Calculated properties

At the r²SCAN level, zinc monosulfide [P6<sub>3</sub>mc] (wurtzite structure, in shear on (0001) along [1-100], other stresses relaxed) shows a volumetric strain at a shear strain of 35% of -4.0 %.
At the r²SCAN level, scandium trialuminide [Pm-3m] (L12 structure, in biaxial tension in (111), equal strains in the plane, free along its normal) shows a change in volume when biaxially strained by 0.8% of 1.3 %, a change in volume when biaxially strained by 2% of 3.3 %, a change in volume when biaxially strained by 4% of 6.4 %, a change in volume when biaxially strained by 6% of 9.6 %, a change in volume when biaxially strained by 8% of 12.9 % and a change in volume when biaxially strained by 10% of 16.2 %.